First-principles data

formula & case & theory & remark & result \\
\hline
O-covered W(110) (0.50 ML, threefold sites, 2×1) & surface W atom (bonded to 2 O, H and 10 W; 1.2 Å below the adsorbate-free surface's top heavy atom; one of 2 alike) beside the adsorbed product of the step H2 → H* + H* (H2 dissociates at a bond to H), at a coverage of 0.88/nm² & PBEsol ΔSCF on r2SCAN+rVV10 geometries & its lab check passed, but had no case like this; the product may have lower forms & E$_{B}$(W 4f7/2) (E$_{F}$ = 0, calibrated to one experimental line) 31.76 eV; binding energy offset of the tungsten 4f7/2 photoemission peak from the substrate's own peak 0.37 eV \\
pristine C54 TiSi$_{2}$(001) & W atom (bonded to 5 Cl, and to 2 Si and 2 Ti of the surface) of intact adsorbed WCl5, at a coverage of 0.64/nm² & r2SCAN ΔSCF on r2SCAN+rVV10 geometries & its lab check passed, but had no case like this; the thin slab distorts; the surface is metastable, as it has a lower form; its calibration, in a metal, may not carry over; at best metastable, as a reacted form is lower; about the mean of a spin-split line; less sure for a transition metal in a compound & E$_{B}$(W 4f7/2) (E$_{F}$ = 0, calibrated to one experimental line) 31.77 eV \\
clean Rh(111) surface & W atom (bonded to 5 Cl, and to 3 Rh of the surface) of intact adsorbed WCl5, at a coverage of 1.01/nm² & PBEsol ΔSCF on r2SCAN+rVV10 geometries & its lab check passed, but had no case like this; includes a rearrangement of the slab; may be in another magnetic state; its calibration, in a metal, may not carry over; at best metastable, as a reacted form is lower; less sure for a transition metal in a compound & E$_{B}$(W 4f7/2) (E$_{F}$ = 0, calibrated to one experimental line) 32.23 eV \\
O-covered Mo(110) (0.50 ML, threefold sites, 2×1) & W atom (bonded to 5 Cl, and to O of the surface) of intact adsorbed WCl5, at a coverage of 0.89/nm² & RPBE ΔSCF on r2SCAN+rVV10 geometries & its lab check passed, but had no case like this; partly dissociated, with a bond stretched by over 18%; its calibration, in a metal, may not carry over; at best metastable, as a reacted form is lower; about the mean of a spin-split line; may include a change of magnetic state; less sure for a transition metal in a compound & E$_{B}$(W 4f7/2) (E$_{F}$ = 0, calibrated to one experimental line) 32.43 eV \\
Si$_{3}$N$_{4}$(0001) (β phase, NH$_{2}$: 6.0 nm⁻², NH: 6.0 nm⁻²) & W atom (in C8H20N3W; bonded to 3 N, and to N of the surface) of the adsorbed product of the step N-W(NtBu)2(NMe2)* + NH3 → N-W(NtBu)2(NH2)* + HNMe2 (earlier: W(NtBu)2(NMe2)2 binds at N-H and loses NMe2 as HNMe2), at a coverage of 0.67/nm² & HSE06 ΔSCF on r2SCAN+rVV10 geometries & its lab check passed, but had no case like this; its calibration, in a metal, may not carry over; the product may have lower forms; less sure for a transition metal in a compound & BE(W 4f7/2) relative to E$_{vac}$ of the surface prior to adsorption (single-line experimental calibration) 37.64 eV \\